Simulation summary

With HSE06 ΔSCF, we obtain for a Si atom (bonded to 4 O at 1.59 to 1.65 Å; 1.7 Å into the amorphous SiO2 from the interface at the C face (000-1) of 4H-SiC) in a stack of SiO₂/4H-SiC structure (polar faces) after nitridation (remark: atoms' shifts narrowly missed their lab check; one small model of the interface; the frozen core made Si's shifts 12% too large in test molecules; includes this model's interface dipole) a core-level Si 2p binding-energy shift (relative to the mean line inside the 4H-SiC) of 2.47 eV.
Calculations on a Si atom (bonded to 1 O at 1.66 Å and 3 Si at 2.36 to 2.41 Å; 0.8 Å into the Si from the interface) in a stack of SiO2 on Si(001) (model 3) with PBEsol ΔSCF on HSE06 geometries (remark: atoms' shifts narrowly missed their lab check; one small model of the interface; the frozen core made Si's shifts 12% too large in test molecules) yield a core-level Si 2p binding-energy shift (relative to the mean line inside the Si) of 0.89 eV, an initial-state part of the Si 2p shift (relative to the mean line inside the Si) of 0.60 eV and a final-state (screening) part of the Si 2p shift (relative to the mean line inside the Si) of 0.29 eV.
Calculations on Re on Si's site in β-Si3N4 (space group P63/m) (charge -1, atom: Si with 4 N at 1.66 to 1.76 Å, 3.0 Å from the defect) with PBEsol ΔSCF on r2SCAN geometries (remark: such values missed their lab check; the frozen core may make Si's shifts 10 to 20% too large) yield a core-level Si 2p binding-energy shift (relative to the perfect crystal) of -0.99 eV.
With HSE06 ΔSCF on r2SCAN geometries, we obtain for the V_O–F_O pair in sinoite (Si₂N₂O) (charge +1, atom: Si with 3 N at 1.68 Å and 1 F at 1.79 Å, 1.8 Å from the defect) (remark: such values missed their lab check; the frozen core may make Si's shifts 10 to 20% too large) a core-level Si 2p binding-energy shift (relative to the perfect crystal) of 1.47 eV.
Calculations on a Si atom (bonded to 1 O at 1.66 Å, 2 Si at 2.36 to 2.60 Å and 1 Ge at 2.40 Å; 1.4 Å from the defect's centre; 0.8 Å into the Si0.75Ge0.25 from the interface) at an O vacancy (charge 0; 0.3 Å into the Si0.75Ge0.25 from the interface) in a stack of SiO₂-capped Si₀.₇₅Ge₀.₂₅(001) pseudomorphically strained to silicon with r2SCAN ΔSCF on HSE06 geometries (remark: atoms' shifts narrowly missed their lab check; one small model of the interface; the alloy is an ordered stand-in; the frozen core made Si's shifts 12% too large in test molecules) yield a core-level Si 2p binding-energy shift (relative to the mean line inside the Si0.75Ge0.25 without the defect) of 1.18 eV.
Calculations on the Nᵢ–S_Si pair in diamond cubic Si (space group No. 227) (charge +1, atom: Si with 1 S at 2.33 Å and 3 Si at 2.34 to 2.38 Å, 2.3 Å from the defect) with PBEsol ΔSCF on r2SCAN geometries (remark: such values missed their lab check; one k-point can split like atoms by about 0.3 eV; the frozen core may make Si's shifts 10 to 20% too large; less sure, as charge may have moved towards the hole) yield a core-level Si 2p binding-energy shift (relative to the perfect crystal) of 1.10 eV.
Calculations on the point defect Fᵢ in alpha-quartz SiO₂ (charge -1, atom: Si with 4 O at 1.65 to 1.73 Å and 1 F at 1.72 Å, 1.7 Å from the defect) with HSE06 ΔSCF on r2SCAN geometries (remark: such values missed their lab check; the frozen core may make Si's shifts 10 to 20% too large) yield a core-level Si 2p binding-energy shift (relative to the perfect crystal) of -1.39 eV.
Calculations on Si on Al's site next to interstitial O in alpha-Al2O3 (space group R-3c) (charge +1, atom: Si with 6 O at 1.65 to 1.89 Å, part of the defect) with HSE06 ΔSCF on r2SCAN geometries (remark: such values missed their lab check; the frozen core may make Si's shifts 10 to 20% too large) yield a core-level Si 2p binding-energy shift (relative to Si on Al's site at charge +1) of -0.39 eV.
With HSE06 ΔSCF on r2SCAN geometries, we obtain for the Si_Hf–F_O pair in monoclinic HfO₂ (space group No. 14) (charge -1, on the O site with 4 Hf at 2.14 to 2.25 Å, atom: Si with 3 O at 1.75 to 1.81 Å, part of the defect) (remark: such values missed their lab check; the frozen core may make Si's shifts 10 to 20% too large) a core-level Si 2p binding-energy shift (relative to Si on Hf's site at charge 0) of -3.20 eV.
With HSE06 ΔSCF, we obtain for a Si atom (bonded to 3 O at 1.61 to 1.68 Å and 1 Si at 2.36 Å; 1.4 Å from the defect's centre; 1.3 Å into the amorphous SiO2 from the SiO2/HfO2 interface nearest the channel's upper face) at an O vacancy (charge 0; 1.6 Å into the amorphous SiO2 from the SiO2/HfO2 interface nearest the channel's upper face) in a stack of HfO2/SiO2 on Si(110) (remark: atoms' shifts narrowly missed their lab check; one small model of the interface; the frozen core made Si's shifts 12% too large in test molecules; includes this model's interface dipole) a core-level Si 2p binding-energy shift (relative to the mean line inside the Si without the defect) of 2.93 eV.
Calculations on the O_C–C_Si pair in 4H-SiC (4H polytype, charge 0, on the Si site with 4 C at 1.88 to 1.89 Å and the C site with 4 Si at 1.88 to 1.90 Å, atom: Si with 1 O at 1.83 Å and 3 C at 1.85 to 1.86 Å, 1.8 Å from the defect) with PBEsol ΔSCF on r2SCAN geometries (remark: such values missed their lab check; the frozen core may make Si's shifts 10 to 20% too large) yield a core-level Si 2p binding-energy shift (relative to the same site in the perfect crystal) of 0.94 eV and a core-level Si 2p binding-energy shift (relative to the mean over Si's sites in the perfect crystal) of 0.96 eV.
With PBEsol ΔSCF on HSE06 geometries, we obtain for a Si atom (bonded to 4 N at 1.73 to 1.74 Å; 5.5 Å into the amorphous Si3N4 from the interface) in a stack of Si₃N₄/Si(111) (remark: atoms' shifts narrowly missed their lab check; one small model of the interface; the frozen core made Si's shifts 12% too large in test molecules; includes this model's interface dipole) a core-level Si 2p binding-energy shift (relative to the mean line inside the Si) of 2.31 eV, an initial-state part of the Si 2p shift (relative to the mean line inside the Si) of 1.00 eV and a final-state (screening) part of the Si 2p shift (relative to the mean line inside the Si) of 1.31 eV.
Calculations on the point defect Cd_Si in zinc blende SiGe (an ordered alloy, charge -2, atom: Si with 4 Ge at 2.37 to 2.41 Å, 3.9 Å from the defect) with HSE06 ΔSCF on r2SCAN geometries (remark: such values missed their lab check; one k-point can split like atoms by about 0.3 eV; the frozen core may make Si's shifts 10 to 20% too large) yield a core-level Si 2p binding-energy shift (relative to the perfect crystal) of -0.58 eV.
With r2SCAN ΔSCF on HSE06 geometries, we obtain for a Si atom (bonded to 3 O at 1.63 to 1.64 Å and 1 Si at 2.30 Å; 1.4 Å from the defect's centre; 3.8 Å into the amorphous SiO2 from the interface) at an O vacancy (charge 0; 3.5 Å into the amorphous SiO2 from the interface) in a stack of m-HfO₂(001)/a-SiO₂ heterostructure (remark: atoms' shifts narrowly missed their lab check; one small model of the interface; the frozen core made Si's shifts 12% too large in test molecules) a core-level Si 2p binding-energy shift (relative to the same atom without the defect) of -0.69 eV.
With HSE06 ΔSCF, we obtain for a Si atom (bonded to 4 O at 1.58 to 1.71 Å; 2.6 Å from the defect's centre; 0.1 Å into the amorphous Al2O3 from the interface) at an O vacancy (charge +2; 0.5 Å into the amorphous SiO2 from the interface) in a stack of amorphous SiO₂ capped with amorphous Al₂O₃ (remark: atoms' shifts narrowly missed their lab check; one small model of the interface; the frozen core made Si's shifts 12% too large in test molecules) a core-level Si 2p binding-energy shift (relative to the same atom without the defect) of 1.95 eV.
Calculations on a Si atom (bonded to 2 O at 1.63 to 1.64 Å, 1 Si at 2.36 Å and 1 Ge at 2.45 Å; 4.6 Å from the defect's centre; 0.2 Å into the Si0.75Ge0.25 from the Si0.75Ge0.25/SiO2 interface at the channel's upper face) at interstitial H (charge +1; 0.9 Å into the Si0.75Ge0.25 from the Si0.75Ge0.25/SiO2 interface at the channel's upper face) in a stack of HfO2/SiO2 on Si0.75Ge0.25(001) strained to Si with HSE06 ΔSCF (remark: atoms' shifts narrowly missed their lab check; one small model of the interface; the alloy is an ordered stand-in; the frozen core made Si's shifts 12% too large in test molecules) yield a core-level Si 2p binding-energy shift (relative to the mean line inside the Si0.75Ge0.25 without the defect) of 2.23 eV.
Calculations on a Si atom (bonded to 3 N at 1.65 to 1.72 Å and 1 Si at 2.26 Å; 2.1 Å from the defect's centre; 5.0 Å into the amorphous Si3N4 from the interface at the N face (000-1) of GaN) at an N vacancy (charge +1; 5.1 Å into the amorphous Si3N4 from the interface at the Ga face (0001) of GaN) in a stack of GaN with Si₃N₄ films on its polar faces with PBEsol ΔSCF on HSE06 geometries (remark: atoms' shifts narrowly missed their lab check; one small model of the interface; includes a wider rearrangement of the stack; atoms move off their sites; the frozen core made Si's shifts 12% too large in test molecules) yield a core-level Si 2p binding-energy shift (relative to the mean line inside the amorphous Si3N4 without the defect) of -0.22 eV, an initial-state part of the Si 2p shift (relative to the mean line inside the amorphous Si3N4 without the defect) of -0.08 eV and a final-state (screening) part of the Si 2p shift (relative to the mean line inside the amorphous Si3N4 without the defect) of -0.14 eV.
Calculations on a Si atom (bonded to 3 O at 1.62 to 1.65 Å and 1 Ge at 2.42 Å; 0.2 Å into the amorphous SiO2 from the interface) in a stack of SiO₂ film on a relaxed Si₀.₅Ge₀.₅(001) substrate with r2SCAN ΔSCF on HSE06 geometries (remark: atoms' shifts narrowly missed their lab check; one small model of the interface; the alloy is an ordered stand-in; the frozen core made Si's shifts 12% too large in test molecules; includes this model's interface dipole) yield a core-level Si 2p binding-energy shift (relative to the mean line inside the Si0.5Ge0.5) of 2.75 eV.
Calculations on a Si atom (bonded to 2 O at 1.62 to 1.64 Å, 1 N at 1.72 Å and 1 Si at 2.32 Å; 0.9 Å into the amorphous Si4O5N2 from the interface) in a stack of Si₄O₅N₂/Si(001) with PBEsol ΔSCF on HSE06 geometries (remark: atoms' shifts narrowly missed their lab check; one small model of the interface; the frozen core made Si's shifts 12% too large in test molecules; includes this model's interface dipole) yield a core-level Si 2p binding-energy shift (relative to the mean line inside the Si) of 1.73 eV, an initial-state part of the Si 2p shift (relative to the mean line inside the Si) of 0.56 eV and a final-state (screening) part of the Si 2p shift (relative to the mean line inside the Si) of 1.17 eV.
With PBEsol ΔSCF on r2SCAN geometries, we obtain for the Si_C–N_C pair in cubic diamond (C) (charge +1, atom: Si with 1 N at 1.72 Å and 3 C at 1.72 Å, part of the defect) (remark: such values missed their lab check; the frozen core may make Si's shifts 10 to 20% too large) a core-level Si 2p binding-energy shift (relative to Si on C's site at charge 0) of 1.88 eV.